When the gas-phase dissociative ionization e⁻ + InCpMe2 → InCpMe + CH3⁺ + 2 e⁻ is calculated with CCSD(T)//ωB97X-D3(BJ) (remark: not checked against measurements), the thermochemical threshold Eth(0 K) is 12.31 eV.

We ran PBEsol on rescaled r²SCAN geometries on a free-standing 1.58 nm diameter [110] nanowire of NbP in I41md (58 atoms per repeat, as Nb29P29) (remark: partly reconstructed from the ideal cut; functionals differ widely on its moments) and found that its largest atomic moment, m_max is 0.52 μ_B, its minimum atomic magnetic moment m_min (negative when opposite to the largest moment) is -0.02 μ_B and its net magnetic moment per 58-atom cell (sum of atomic moments) is 1.55 μ_B.

We ran optB88-vdW//rev-vdW-DF2 on the surface step SiH4* + I* → SiH3* + HI* on the Si/Ti-terminated (0001) face of Ti5Si3 (remark: the same calculation in rev-vdW-DF2 missed its lab check; the program warned about an electronic state; a much lower path may exist; the path's real top is probably higher; only an estimate, as no saddle converged) and found that its transition-state energy relative to the separately adsorbed reactants is 3.10 eV.

When a C atom (in C9H17HfN2; bonded to 3 H and N; C-N 1.45 Å; one of 3 alike) of reacted HfCp(NMe2)3 (split into C9H17HfN2 (on O) and C2H6N (on Sn)) on pristine (110) facet of rutile-type SnO2 (coverage 0.78 per nm²) is calculated with r²SCAN ΔSCF on r²SCAN+rVV10 geometries (remark: not checked against measurements; other products may be lower), the C 1s BE shift with respect to C attached to 3 H and one N in the free CpHf(NMe2)3 molecule is 0.90 eV, the initial-state C 1s binding-energy shift vs. C bound to 3 H and N in gas-phase CpHf(NMe2)3 is 1.75 eV and the final-state term of ΔEB(C 1s) relative to C bonded to 3 H and N in gaseous Hf(C5H5)(NMe2)3 is -0.85 eV.

When gaseous IF7 (name: iodine heptafluoride) is calculated with binary-encounter-Bethe (BEB) theory on Hartree-Fock orbitals with an ωB97M-V threshold (remark: this method missed its lab check), the peak value of the total electron ionisation cross-section Q_ion is 9.35 Å².

When the reaction AlCl3(g) → AlCl2* + Cl* (dissociative adsorption) at the two atoms of one dimer (bare Ge and bare Ge) on H-terminated Ge(001)-(2×1) except at the reaction site (2.56 nm² cell) is calculated with HSE06-D3(BJ)//r²SCAN+rVV10 with a ωB97M-V cluster correction (remark: not checked against measurements), the precursor-state adsorption energy before reaction (negative = bound) is -1.92 eV and the energy of the product relative to the separated reactants is -1.50 eV.

We ran r²SCAN+rVV10 on the band of the twist of SiH2 bonded to two Si (one mode per cell) at the reacting site before the step H* + H* → H2(g) (with both atoms from the first of two neighbouring top atoms that aren't dimerised (SiH-H and GeH-H); each site atom also has an outer H) on H-passivated Si(001)-2×1 (2.4 nm² cell) (remark: not checked against measurements) and found that its IR intensity per cell with the field normal to the surface is 0.0 km/mol.

When Na replacing Ta in ditantalum carbide (Ta2C) in P-3m1 is calculated with PBEsol on r²SCAN geometries (remark: not checked against measurements), the solution energy of Na relative to bulk Na and bulk Ta is 4.84 eV.

We ran r2SCAN meta-GGA on an O atom (bonded to 1 In, 1 Ga and 2 Zn; 2.93 Å from the defect) at an O vacancy (charge 0; the missing O was bonded to 1 In and 2 Ga; nearest metals Ga at 1.6 Å, Ga at 1.8 Å, In at 2.5 Å, Ga at 3.0 Å and Zn at 3.2 Å) in amorphous mixed oxide of indium, gallium and zinc in the atomic proportions 1:3:2 (remark: such values missed their lab check; a learned potential made the glass; the sign means little, as η is near 1) and found that its ¹⁷O quadrupolar coupling constant C_Q is 2.15 MHz and its electric field gradient asymmetry parameter is 0.99.

We ran r²SCAN+rVV10 on a theta-Al2O3 (010) slab model (space group C2/m, 9 cation layers, no substrate) (indexed on a 11.8 × 2.9 × 5.6 Å cell, bare) (remark: not checked against measurements) and found that its distance between cation planes 1 and 2, counting inward from the surface (average of top and bottom faces) is 1.653 Å.

We ran r²SCAN + harmonic transition-state theory on a Si DB backed by three Si atoms near the Si(001)/SiO2 interface (0.7 Å into the Si from interface 2, total charge 0, reaction: Si-H + H2O → Si-OH + H2) (remark: one path at one site in one model; only H's modes are counted; no tunnelling; not checked against measurements) and found that its forward H/D kinetic isotope effect at 125 °C is 4.6, its forward H/D kinetic isotope effect at 400 °C is 2.7, its KIE (kH/kD) of the reverse reaction at 125 °C is 2.0 and its KIE (kH/kD) of the reverse reaction at 400 °C is 2.0.

We ran r²SCAN on HSE06 geometries on a N interstitial complexed with Fe replacing Ga in α-gallium mononitride (charge -1, spin 3/2, about Cs symmetry, nucleus: Ga with 4 N at 1.89 to 1.96 Å, 3.19 Å from the atom with the most spin, mean of 2 alike) (remark: the isotropic part lacks core polarization; in a test radical the isotropic part was over 25% off the all-electron value) and found that its ⁶⁹Ga isotropic hyperfine coupling is 11.3 MHz and its anisotropic part (A∥ − a_iso)/2 of the ⁶⁹Ga hyperfine interaction is -0.55 MHz.